First-principles data

## BH2F/Mo(321) adsorption system
optB88-vdW//rev-vdW-DF2 results
remark: the same calculation in rev-vdW-DF2 missed its lab check
E_ads (negative if bound): -1.87 eV
energy of formation from BH3(g), HF(g) and H2(g): -3.33 eV